{"compound": "Ta3B4", "space_group": "Immm", "system": "(110) top surface, current in that plane and perpendicular to [1-10], single crystal with fully diffuse surfaces", "method": "r2SCAN + a Boltzmann size-effect model", "remark": "not checked against measurements; its bulk resistivity comes from a calculation that missed its lab check", "square-wire resistivity at 295 K (5 nm wide) [μΩ cm]": 35.3, "square-wire resistivity at 295 K (10 nm wide) [μΩ cm]": 23.1, "square-wire resistivity at 295 K (20 nm wide) [μΩ cm]": 17.0}